crystal & system & method & quadrupole coupling eQVzz/h of ²⁷Al [MHz] & net spin on the atom (in its Voronoi cell) [electrons] \\
\hline
corundum (Al2O3) & defect pair of a C-for-Al substitution and a C-for-Al substitution (C(Al)–C(Al)), charge +3, spin 1/2, about C1 symmetry, nucleus: Al with 5 O at 1.82 to 1.99 Å, 1.99 Å from the atom with the most spin & DD-PBE0 on HSE06 geometries & 8.18 & -0.006 \\
AlN & defect pair of a B-for-Al substitution and a vacancy on the N sublattice (B(Al)–V(N)), charge 0, spin 1/2, about Cs symmetry, nucleus: Al with 3 N at 1.89 to 1.90 Å, 3.36 Å from the atom with the most spin & PBEsol on HSE06 geometries & 8.46 & 0.061 \\